Calculated properties

Within DFT (r2SCAN), the cadmium zinc tin selenide CdZnSnSe4 in I-4, #82 (-1% isotropic strain within the (001) plane) is found to have an energy relative to the unstrained cell of 0.813 meV/atom and a mean in-plane stress, positive in tension of -0.481 GPa.
Within DFT (r2SCAN), Mg2OS in Pmmn, #59 (+0.8% isotropic strain within the (001) plane) is found to have an energy relative to the unstrained cell of 1.091 meV/atom and a mean in-plane stress, positive in tension of 1.697 GPa.